DFT results

Formula  Symmetry  Theory  Ir–H nearest-neighbor distance [Å]  Na–H nearest-neighbor distance [Å]  Rb–H nearest-neighbor distance [Å]
H6IrNaRb2  Fm-3m, no. 225  r2SCAN  1.69  2.46  2.96